| Formula | Case | Theory | Remark | ⁹¹Zr quadrupole coupling constant C_Q [MHz] | Electric field gradient asymmetry parameter |
|---|---|---|---|---|---|
| baddeleyite (ZrO2) | Ta–N complex (Ta_Zr–N_O), charge -1, spin 1/2, on the O site with 4 Zr at a mean 2.21 Å, about C1 symmetry, nucleus: Zr with 6 O at 2.08 to 2.29 Å and 1 N at 2.12 Å, 3.93 Å from the atom with the most spin | HSE | not checked against measurements; the sign means little, as η is near 1 | 30.4 | 0.99 |